DFT results

crystal	symmetry	functional	magnetic moment per atom [μB per atom]
rhombohedral AuAgCl₂	R3̄m	HSEsol	0.00